Calculated properties

With DFT-r2SCAN, we obtain for tetragonal Bi4 C3 Sc10 [No. 139] an interband contribution to ε2 at 3 eV of 12 and an interband contribution to ε2 at 5 eV of 9.9.
Calculations on Ca3Pt8Ag [R3m] with DFT-r2SCAN yield an interband contribution to ε2 at 0.5 eV of 80, an interband contribution to ε2 at 0.75 eV of 52, an interband contribution to ε2 at 1 eV of 26, an interband contribution to ε2 at 1.25 eV of 37, an interband contribution to ε2 at 1.5 eV of 29 and an interband contribution to ε2 at 2 eV of 17.
With DFT-r2SCAN, we obtain for Mg2Ni7Al12 [P-6] an interband contribution to ε2 at 0.5 eV of 86, an interband contribution to ε2 at 0.75 eV of 59, an interband contribution to ε2 at 1 eV of 44, an interband contribution to ε2 at 1.25 eV of 32, an interband contribution to ε2 at 1.5 eV of 30 and an interband contribution to ε2 at 2 eV of 20.
With DFT-r2SCAN, we obtain for orthorhombic Al4 Ir1 Pt1 Y2 [No. 38] an interband contribution to ε2 at 3 eV of 12 and an interband contribution to ε2 at 5 eV of 8.7.
Calculations on monoclinic Ir2 Nb1 Rh6 [No. 12] with DFT-r2SCAN yield an interband contribution to ε2 at 0.5 eV of 247, an interband contribution to ε2 at 0.75 eV of 133, an interband contribution to ε2 at 1 eV of 91, an interband contribution to ε2 at 1.25 eV of 67, an interband contribution to ε2 at 1.5 eV of 53 and an interband contribution to ε2 at 2 eV of 36.
Calculations on tetragonal Ag5 Ca4 Sc1 [No. 123] with DFT-r2SCAN yield an interband contribution to ε2 at 3 eV of 4.2 and an interband contribution to ε2 at 5 eV of 3.4.
With DFT-r2SCAN, we obtain for DyZn5 [P6/mmm] an interband contribution to ε2 at 3 eV of 24 and an interband contribution to ε2 at 5 eV of 8.0.
With DFT-r2SCAN, we obtain for Bi2Ir2O7 [Fd-3m] an interband contribution to ε2 at 3 eV of 2.3 and an interband contribution to ε2 at 5 eV of 8.8.
With DFT-r2SCAN, we obtain for monoclinic Al1 Ge4 Y4 [No. 12] an interband contribution to ε2 at 0.5 eV of 50, an interband contribution to ε2 at 0.75 eV of 33, an interband contribution to ε2 at 1 eV of 22, an interband contribution to ε2 at 1.25 eV of 15, an interband contribution to ε2 at 1.5 eV of 15 and an interband contribution to ε2 at 2 eV of 18.
Calculations on orthorhombic Al2 Ga2 Hf3 [No. 71] with DFT-r2SCAN yield an interband contribution to ε2 at 0.5 eV of 40, an interband contribution to ε2 at 0.75 eV of 31, an interband contribution to ε2 at 1 eV of 27, an interband contribution to ε2 at 1.25 eV of 22, an interband contribution to ε2 at 1.5 eV of 22 and an interband contribution to ε2 at 2 eV of 18.
With DFT-r2SCAN, we obtain for Ba2CaAu4Sn3 [P-4m2] an interband contribution to ε2 at 0.5 eV of 50, an interband contribution to ε2 at 0.75 eV of 40, an interband contribution to ε2 at 1 eV of 24, an interband contribution to ε2 at 1.25 eV of 20, an interband contribution to ε2 at 1.5 eV of 14 and an interband contribution to ε2 at 2 eV of 19.
With DFT-r2SCAN, we obtain for cubic Ga1 Zn7 [No. 225] an interband contribution to ε2 at 0.5 eV of 141, an interband contribution to ε2 at 0.75 eV of 40, an interband contribution to ε2 at 1 eV of 17, an interband contribution to ε2 at 1.25 eV of 8.9, an interband contribution to ε2 at 1.5 eV of 5.4 and an interband contribution to ε2 at 2 eV of 3.9.
With r2SCAN+rVV10, we obtain for tetragonal Au1 Ba2 N1 Pt1 [No. 123] an interband contribution to ε2 at 0.5 eV of 26, an interband contribution to ε2 at 0.75 eV of 24, an interband contribution to ε2 at 1 eV of 17, an interband contribution to ε2 at 1.25 eV of 12, an interband contribution to ε2 at 1.5 eV of 9.2 and an interband contribution to ε2 at 2 eV of 4.8.
With DFT-r2SCAN, we obtain for trigonal Ag2 Mg6 Pt1 [No. 164] an interband contribution to ε2 at 3 eV of 5.3 and an interband contribution to ε2 at 5 eV of 2.1.
With DFT-r2SCAN, we obtain for hexagonal C1 Mg1 Sc2 [No. 194] an interband contribution to ε2 at 0.5 eV of 85, an interband contribution to ε2 at 0.75 eV of 69, an interband contribution to ε2 at 1 eV of 30, an interband contribution to ε2 at 1.25 eV of 13, an interband contribution to ε2 at 1.5 eV of 9.8 and an interband contribution to ε2 at 2 eV of 10.
Calculations on Sr2Ni4GeP3 [P4mm] with DFT-r2SCAN yield an interband contribution to ε2 at 3 eV of 6.1 and an interband contribution to ε2 at 5 eV of 6.6.